{"compound": "Co1 Ga5 Y1", "space_group": "P4/mmm", "system": "Y-site Ca (Ca_Y), 1 in 4", "method": "PET-OMat-S (machine-learned potential)", "energy of substitution [eV]": 1.0}
{"compound": "HfZrVN3", "space_group": "P3m1", "system": "Ti substituting for Zr, 1 in 4", "method": "SCAN", "remark": "doubtful: it includes the strain energy of another functional's geometry", "energy of substitution [eV]": -0.4}
{"compound": "C1 Te2 Ti2", "space_group": "I4/mmm", "system": "Te-site Sb (Sb_Te), 1 in 10", "method": "SevenNet-l3i5 (machine-learned potential)", "remark": "doubtful: it includes the strain energy of another functional's geometry", "energy of substitution [eV]": 1.4}
{"compound": "C1 Hf4 N2", "space_group": "I4/mmm", "system": "N-site B (B_N), 1 in 10", "method": "DFT-r2SCAN", "remark": "doubtful", "energy of substitution [eV]": 2.6}
{"compound": "Mo1 S1 Se3 W1", "space_group": "Pmn2_1", "system": "Mo-site vanadium, 1 in 4", "method": "rVV10", "energy of substitution [eV]": 0.0}
{"compound": "Ge1 O6 Si2", "space_group": "C2", "system": "Ge-site Sb (Sb_Ge), 1 in 4", "method": "DFT-r2SCAN", "remark": "doubtful: it includes the strain energy of another functional's geometry", "energy of substitution [eV]": 2.8}
{"compound": "Hg3SeTe2", "space_group": "P3m1", "system": "I substituting for Se, 1 in 4", "method": "rev-vdW-DF2", "remark": "doubtful: it includes the strain energy of another functional's geometry", "energy of substitution [eV]": -0.4}
{"compound": "tsumoite (BiTe)", "system": "Te-site S (S_Te) (site 3 of 3), 1 in 18", "method": "rVV10", "energy of substitution [eV]": -0.2}
{"compound": "minrecordite (CaZnC2O6)", "system": "C-site Ga (Ga_C), 1 in 8", "method": "PW91", "remark": "doubtful: it includes the strain energy of another functional's geometry", "energy of substitution [eV]": 2.8}
{"compound": "C1 Ge1 Si2", "space_group": "P3m1", "system": "Ge-site Sb (Sb_Ge), 1 in 9", "method": "DFT-PBE", "remark": "doubtful: it includes the strain energy of another functional's geometry", "energy of substitution [eV]": 1.8}
{"compound": "ordered Mo0.5W0.5O3", "space_group": "P4mm", "system": "Mo-site vanadium, 1 in 4", "method": "PW91", "energy of substitution [eV]": 0.4}
{"compound": "ordered Cd0.5Hg0.5S", "space_group": "P3m1", "system": "S-site As (As_S) (next to 1 Cd and 3 Hg), 1 in 18", "method": "DFT (LDA)", "remark": "doubtful: it includes the strain energy of another functional's geometry", "energy of substitution [eV]": 1.7}
{"compound": "As1 Ga4 P2 Sb1", "space_group": "P3m1", "system": "Sb-site Se (Se_Sb), 1 in 4", "method": "PBE+D3", "remark": "doubtful: it includes the strain energy of another functional's geometry", "energy of substitution [eV]": -0.7}
{"compound": "corundum-type In2O3", "space_group": "R-3c", "system": "Si substituting for In, 1 in 12", "method": "DFT-r2SCAN", "energy of substitution [eV]": -0.7}
{"compound": "GaAl3N4", "space_group": "P-43m", "system": "Pb substituting for Al, 1 in 12", "method": "PET-OMat-S+D3(BJ) (machine-learned potential)", "energy of substitution [eV]": 5.8}
{"compound": "B3 AlP", "system": "P-site As (As_P), 1 in 27", "method": "PET-MAD-S 1.6+D3(BJ) (machine-learned potential)", "energy of substitution [eV]": 0.3}
{"compound": "C1 N2 Ta3", "space_group": "R32", "system": "Ta-site Mo (Mo_Ta), 1 in 12", "method": "DFT-PBEsol", "energy of substitution [eV]": 0.5}
{"compound": "BC8 Ge", "system": "Si at a substitutional site (Si_Ge), 1 in 32", "method": "DFT-PBEsol", "remark": "doubtful: it includes the strain energy of another functional's geometry", "energy of substitution [eV]": 0.2}
{"compound": "Al1 As3 Ga2", "space_group": "P3m1", "system": "As-site Te (Te_As) (next to 4 Ga), 1 in 12", "method": "PET-OMat-S (machine-learned potential)", "energy of substitution [eV]": 0.5}
{"compound": "AlBN2", "system": "Ge substituting for B in a sheet, 1 in 8", "method": "DFT (LDA)", "energy of substitution [eV]": 3.4}
{"compound": "ordered Hf0.5Zr0.5N", "space_group": "P4/mmm", "system": "Hf-site vanadium, 1 in 8", "method": "PET-OMAD-S (machine-learned potential)", "energy of substitution [eV]": 2.2}
{"compound": "ordered MoSe0.5Te1.5", "space_group": "P3m1", "system": "Te-site Bi (Bi_Te) (site 6 of 6), 1 in 18", "method": "DFT-PBEsol", "remark": "doubtful: it includes the strain energy of another functional's geometry", "energy of substitution [eV]": 1.3}
{"compound": "SnSi3C2Ge2", "space_group": "P3m1", "system": "Sb substituting for Sn, 1 in 4", "method": "r2SCAN+SOC", "remark": "doubtful: it includes the strain energy of another functional's geometry", "energy of substitution [eV]": 1.5}
{"compound": "Mg1 Te1", "space_group": "Cmc2_1", "system": "Te-site Bi (Bi_Te), under +1.5% of biaxial strain in the (10-10) plane, 1 in 16", "method": "DFT-PBE", "energy of substitution [eV]": 2.6}